With SCAN+rVV10, we obtain for trigonal MgLaPt (#157) a density of states within about 0.4 eV of the Fermi energy of 0.690 states/eV per atom.